Crystal  Symmetry  Method  Stiffness matrix element C33 [GPa]  Stiffness matrix element C44 [GPa]  Polycrystalline Poisson's ratio ν (Hill average)  Aggregate compressional wave velocity VP [km s⁻¹]  Transverse elastic wave velocity in the polycrystal [km s⁻¹]  Debye temperature from elastic constants [K]
YPt5Al2  I4/mmm  r2SCAN meta-GGA  259.0  86.46  0.328  4.427  2.239  297.8